3C-carborundum in F-43m, C antisite on the Si site complexed with P replacing Si, 3C polytype, charge +1, Cs symmetry, local vibrational mode: the 4th highest of 6, mostly of atoms other than the defect's C and P, in a phonon gap by r2SCAN (remark: its lab check passed, but had no case like this) → ω_harm 705 cm⁻¹, harmonic frequency with ¹³C replacing one ¹²C atom 1.84 Å from the defect's P 692 cm⁻¹
bare Mo(110), band of the W-F stretch of F bonded to Mo and W (2 modes per cell) at the reacting site after the step WF6 → WF5* + F*, 1.1 nm² cell by r2SCAN+rVV10 (remark: such values missed their lab check in r2SCAN+rVV10; the product may have lower forms) → intensity-weighted harmonic frequency ΣI_iω_i/ΣI_i 508 cm⁻¹
NH2/NH-terminated β-Si3N4(0001) (6.0 NH2 nm⁻², 6.0 NH nm⁻²), band of the scissor of NH2 bonded to Hf and Si (mixed with the scissor of NH2 bonded to Hf; scissor of NH2 bonded to Si; 2 modes per cell) at the reacting site after the step N-HfCl(NH2)2* + NH3 → N-Hf(NH2)3* + HCl (earlier: HfCl4 binds at N-H and loses Cl as HCl, then NH3 replaces the grafted group's Cl with NH2, releasing HCl (twice)), cell covering 1.5 square nanometres by rev-vdW-DF2 (remark: such values missed their lab check in r2SCAN+rVV10; the product may have lower forms) → intensity-weighted harmonic frequency ΣI_iω_i/ΣI_i 1527 cm⁻¹
p(2×2)-O on Ru(0001) at a quarter monolayer in hcp hollows, band of the rock of CH3 bonded to N (mixed with the antisymmetric N-C stretch of CH3 bonded to N; the lower in wavenumber of 2 such; 12 modes per cell) at the reacting site after the step Ti(NMe2)4 → Ti(NMe2)3* + NMe2*, cell covering 1.0 square nanometres by PBEsol (remark: such values missed their lab check in r2SCAN+rVV10; the product may have lower forms) → intensity-weighted harmonic frequency ΣI_iω_i/ΣI_i 1050 cm⁻¹
OH-terminated α-cristobalite SiO2(101) with 4.9 single Si-OH groups per nm², band of the antisymmetric Hf-Cl stretch of Cl bonded to Hf (one mode per cell) at the reacting site after the step Mg-O-H* + HfCl4 → Mg-O-HfCl3* + HCl (earlier: MgCp2 binds at O-H and loses Cp as CpH, then H2O replaces the grafted group's Cp with OH, releasing CpH), cell covering 1.6 square nanometres by r2SCAN+rVV10 (remark: such values missed their lab check in r2SCAN+rVV10; the product may have lower forms; less sure, as it couples to atoms that were held) → harmonic vibrational wavenumber ν̃ 385 cm⁻¹, harmonic wavenumber ν̃ of the deuterated analogue (D instead of H) 384 cm⁻¹
amorphous InGaZnO4 with 6.9 OH per nm², band of the bend of OH bonded to Ga (mixed with the bend of OH bonded to two Zn; the lower in wavenumber of 2 such; one mode per cell) at the reacting site before the step O-H* + O-AlCl2* → (O)2AlCl* + HCl (earlier: AlCl3 monomer binds at O-H and loses Cl as HCl), 1.2 nm² cell by PBEsol (remark: such values missed their lab check in r2SCAN+rVV10; one small patch, and a learned potential made the glass; other bonds also changed, which the equation doesn't show) → harmonic vibrational wavenumber ν̃ 813 cm⁻¹
2H-moly disulfide, O replacing S complexed with O replacing S, 2H polytype, at the measured lattice, charge 0, D3h symmetry, local vibrational mode: the highest of 4, shared by the defect's O and O by PBEsol → ω_harm 649 cm⁻¹
HfSiO4 (hafnium(IV) silicate) in I41/amd, P replacing Si complexed with Ti replacing Hf, charge 0, C2v symmetry, local vibrational mode: the highest of 2 by RPBE at r2SCAN's lattice (remark: its lab check passed, but had no case like this; may lie within the host's longitudinal optical band) → ω_harm 1126 cm⁻¹